Calculated properties

Within DFT-HSE06, an As dangling bond (backed by two Ga and one Al) with added NH2 near the interface of Al2O3 on As-terminated GaAs(001) (1.0 Å into the GaAs from interface 2, the lower As-terminated (001) face of GaAs against Al2O3) (remark: one site in one model; shallow levels aren't counted; a lower structure may be missing; the passivant also bonds to other atoms) is found to have a charge state stable throughout the band gap of GaAs of 0.00 e.

H_i in the interface region of HfO₂ on Ga-terminated GaAs(001) (4.4 Å into the amorphous HfO2 from interface 2, the lower cation-terminated (001) face of GaAs against HfO2, bonded to 1 O at charge +1, bonded to 2 Hf at charge -1) was studied in DFT-r2SCAN (remark: one site in one model; shallow levels aren't counted; includes a wider rearrangement of the stack), where its charge state stable throughout the band gap of GaAs equals 1 e.